Simulation summary

* tetragonal (P42/nmc) phase of Hf0.5Zr0.5O2 doped with Ga on 12.5% of cation sites, with 3.12% of the O sites vacant for charge compensation, -2% biaxial strain relative to the polar phase's (111) plane, lowest-energy orientation for this phase, one Hf14Zr14Ga4O62 SQS cell: r2SCAN+rVV10 (remark: this method missed its lab check; the monoclinic phase is strongly distorted; the tetragonal cell is distorted, and is tetragonal only on average) energy difference with respect to the film in the monoclinic phase -37.9 meV per formula unit
* tetragonal (P42/nmc) phase of ZrO2 doped with Gd on 12.5% of cation sites, with 3.12% of the O sites vacant for charge compensation, -2% biaxial strain relative to the polar phase's (001) plane, lowest-energy orientation for this phase, one Zr28Gd4O62 SQS cell: r2SCAN+rVV10 (remark: this method missed its lab check) energy difference with respect to the film in the monoclinic phase -49.6 meV per formula unit